Computed values

compound & case & method & remark & ¹⁷O quadrupole coupling constant (C_Q) [MHz] & ηQ \\
\hline
low-density amorphous structure of InGaZnO4 at 5.53 grams per cubic centimetre & O atom (neighbours Ga at 1.87 Å (which has 4 O), Ga at 1.91 Å (3 O), In at 2.12 Å (5 O); 3.0 Å from the defect) at an O vacancy (charge 0; the missing O was bonded to 1 In, 1 Ga and 1 Zn; nearest metals Ga at 1.5 Å, Zn at 1.7 Å, In at 2.1 Å, Ga at 2.8 Å and Ga at 3.3 Å) & r²SCAN & such values missed their lab check; a learned potential made the glass & 6.20 & 0.11 \\